A substitutional tin impurity at the arsenic site (Sn_As) in FeAs4 (C2221) (Wyckoff 8c, x = 0.18, y = 0.19, z = 0.62) was studied in r²SCAN with HSE06 band edges, where its acceptor level (0/-) above E_v equals 0.02 eV and its acceptor level (0/-) below E_c equals 1.48 eV.

Within HSE06, a substitutional chlorine impurity at the oxygen site (Cl_O) in CaFe2O4-type CaCo2O4 (Wyckoff 4c, x = 0.3, y = 0.25, z = 0.85) (remark: further charges may be stable) is found to have a donor level (+/0) above E_v of 2.45 eV and a donor level (+/0) below E_c of 1.10 eV.